Computed values

Task: estimate the DFT (LDA) result for the (110) surface of CsCl-type LaTl (space group Pm-3m) (13.9 Å film).
Answer: work function Φ 3.39 eV

Task: estimate the DFT-HSE06 result for selenium at the oxygen position (Se_O) (site 2 of 2) in BiPO₄ (space group Cmcm, orthorhombic) (dopant: Se, 3.12%).
Answer: average distance from the dopant atom to the nearest neighboring atom 2.176 Å and ΔV_atom/V_atom 7.039 %

Q: What does r2SCAN+rVV10 give for a (010) slab of K₂AuCoO₄ (space group Amm2, orthorhombic) (4.4 Å thin film) (remark: doubtful: it includes the strain energy of another functional's geometry)?
A: The E_surf is 0.27 J/m2.

Q: What does DFT-PBEsol give for a (100) film of Ru4Ni3 (about 8 Å thick ({221} on the underlying cubic axes), with Rh for the outermost Ru)?
A: The density of states within about 0.2 eV of the Fermi energy is 1.514 states/eV per atom.

Q: What does DFT-r2SCAN give for Ir substituting for Pd in B2 PdCu (space group Pm-3m) (1 in 16)?
A: The length of lattice vector a is 2.978 Å, the average distance from the impurity site to the 8 nearest atoms is 2.565 Å and the ΔV_atom/V_atom is -0.200 %.

Q: What does r2SCAN+SOC give for a (11-20) slab of Mg₂Zn₃S₃Te₂ (space group R3m, rhombohedral) (6.1 Å thin film) (remark: doubtful: it includes the strain energy of another functional's geometry)?
A: The E_surf is 0.43 J/m2.

Q: What does EAM (force field) give for CuAl5 (space group Pmmm)?
A: The arithmetic mean of the Voigt and Reuss shear moduli is 46.74 GPa, the VRH-averaged elastic modulus E is 124.4 GPa, the ν_H is 0.331, the longitudinal acoustic velocity (polycrystalline average) is 7.016 km s⁻¹, the aggregate shear-wave velocity V_S is 3.526 km s⁻¹ and the Debye temperature derived from elastic moduli is 481.6 K.

Q: What does DFT-r2SCAN give for a neutral arsenic-on-aluminum antisite defect (As_Al) (site 4 of 6) in Al₆As₅Sb (space group P3m1, trigonal) (48-atom supercell)?
A: The average outward displacement of the defect's nearest neighbors is 0.131 Å and the maximum host-atom displacement Δr_max is 0.133 Å.

Task: estimate the LAK result for Ba₄Rh₂AgAuN₂ (space group I4/mmm, tetragonal).
Answer: mean atomic volume 26.7 A^3/atom

Q: What does AM05 give for the (11-20) surface of Ga4AlP5 (space group R3m) (3.8 Å film) (remark: doubtful: it includes the strain energy of another functional's geometry)?
A: The E_surf is 0.67 J/m2.

Task: estimate the EAM (force field) result for CoPtCu₂ (space group I-4m2, tetragonal).
Answer: elastic modulus C44 90.70 GPa, ν_H 0.357, longitudinal acoustic velocity (polycrystalline average) 4.268 km s⁻¹, aggregate shear-wave velocity V_S 2.014 km s⁻¹ and Debye temperature derived from elastic moduli 295.9 K

Task: estimate the PBEsol+DMFT result for a (010) slab of VWMo₂Si₈ (space group Cmm2, orthorhombic) (7.8 Å thin film).
Answer: largest long-lived d-shell local moment in the paramagnetic state 0.413 μB, maximum equal-time d-shell moment 1.844 μB and mass enhancement factor 1.180

Task: estimate the DFT-PBEsol result for a (001) slab of RuNiGeSi (space group P2₁, monoclinic) (9.3 Å thin film).
Answer: density of states within about 0.2 eV of the Fermi energy 0.461 states/eV per atom

Task: estimate the DFT-HSE06 result for Co₅Cu₂ (space group C2/m, monoclinic).
Answer: theoretical band gap E_g 0.00 eV

Task: estimate the DFT-r2SCAN result for CsAgSnCl₆ (space group P312, trigonal).
Answer: elastic modulus C33 16.17 GPa, elastic modulus C44 5.90 GPa, ν_H 0.368, longitudinal acoustic velocity (polycrystalline average) 2.542 km s⁻¹, aggregate shear-wave velocity V_S 1.161 km s⁻¹ and Debye temperature derived from elastic moduli 119.5 K

Q: What does DFT-PBEsol give for Hf₂CoNiSi₂ (space group R3m, rhombohedral)?
A: The density of states within about 0.4 eV of the Fermi energy is 1.025 states/eV per atom, the spin polarization around the Fermi energy is -9.09 % and the largest local spin magnetic moment μ_spin is 0.282 μB.

Task: estimate the DFT-r2SCAN result for a (101) slab of Zr₅Ga₃ (space group I4/mcm, tetragonal) (7.2 Å thin film).
Answer: ⟨d_NN⟩ 2.793 Å, film thickness t from the outermost nuclear positions 5.788 Å and closest atom–atom distance 2.758 Å

Q: What does DFT-HSE06 give for arsenic at the tellurium position (As_Te) (site 1 of 4) in AgInGa₄Te₈ (space group C2, monoclinic) (dopant: As, 6.25%) (remark: doubtful: the k-mesh, or the interpolation on it, may be too coarse)?
A: The theoretical largest energy gap near the Fermi level is 0.916 eV.

Q: What does DFT-HSE06 give for a (10-10)-oriented film of TaCrGe (film thickness ~12 Å, plane indexed on the ordered lattice, Nb replacing the outermost Ta atoms)?
A: The theoretical band gap E_g is 0.00 eV.

Q: What does DFT-PBEsol give for SnGeSe₄ (space group P-42c, tetragonal)?
A: The theoretical minimum vertical band gap is 0.295 eV.

Q: What does PET-MAD-S 1.6 (machine-learned potential) give for Cs₂WOBr₂Cl₃ (space group Fmm2, orthorhombic)?
A: The aggregate shear-wave velocity V_S is 1.200 km s⁻¹ and the Debye temperature derived from elastic moduli is 126.0 K.

Q: What does optPBE-vdW give for carbon at the nitrogen position (C_N) in Ti₂GaN MAX phase (dopant: C, 25%)?
A: The density of states within about 0.4 eV of the Fermi energy is 0.453 states/eV per atom.

Q: What does SevenNet-0 (machine-learned potential) give for Co₂Pt₂Ni₅ (space group C2/m, monoclinic)?
A: The mean atomic volume is 12.0 A^3/atom.

Task: estimate the DFT-r2SCAN result for La₅Si₂Sb (space group Fmmm, orthorhombic).
Answer: length of lattice vector a 11.52 Å, b lattice parameter 11.52 Å and lattice parameter c 14.47 Å